Task: estimate the r²SCAN result for SrCa2Sn4 [C2/c].
Answer: energy of formation -0.6 eV per atom